First-principles data

Task: estimate the r2SCAN+rVV10 result for a single W atom adsorbed on Ag(111).
Answer: shortest distance to an Ag atom at the most stable adsorption site 2.75 Å, adatom height at the lowest-energy site, relative to the outermost atom of the clean surface 2.11 Å, Bader charge q in the most favorable site 0.25 e, absolute value of the Hirshfeld-projected spin moment on the adatom, most stable site 4.37 Bohr magnetons and hcp versus fcc hollow energy difference, hcp minus fcc 0.015 eV